* CaMg$_{5}$Rh$_{2}$ [Immm, No. 71]: r²SCAN wavelength (dip in reflectance) 460 nm, reflectance (dip in reflectance) 53 %
* Y$_{8}$ZnTe$_{4}$Se$_{3}$ [R$\bar{3}$m, No. 166]: r²SCAN+rVV10 wavelength (dip in reflectance) 470 nm, reflectance (dip in reflectance) 23 %
* LaRuZn$_{4}$ [Cmmm, No. 65]: r²SCAN wavelength (dip in reflectance) 690 nm, reflectance (dip in reflectance) 44 %
* La$_{3}$IrPd [C2/m, No. 12]: r²SCAN wavelength (dip in reflectance) 460 nm, reflectance (dip in reflectance) 39 %
* Ba2Pd [I41/amd]: r²SCAN wavelength (dip in reflectance) 440 nm, reflectance (dip in reflectance) 26 %
* Sc$_{5}$Ag$_{4}$Au [P4/mmm, No. 123]: r²SCAN wavelength (dip in reflectance) 530 nm, reflectance (dip in reflectance) 30 %
* Hf$_{6}$N [P$\bar{3}$1m, No. 162]: r²SCAN wavelength (dip in reflectance) 620 nm, reflectance (dip in reflectance) 49 %
* Sc3Ni2Sn4 [C2/m]: r²SCAN wavelength (dip in reflectance) 700 nm, reflectance (dip in reflectance) 47 %